We ran SevenNet-0 (machine-learned potential) on a (001) slab of ordoñezite (ZnSb₂O₆) (18.7 Å thick film) and found that its surface energy per unit area is 1.73 J m⁻².
When AgAlTe₂ (R3̄m) is calculated with DFT-PBEsol, the lattice parameter a is 4.041 Å and the c-axis lattice parameter is 20.26 Å.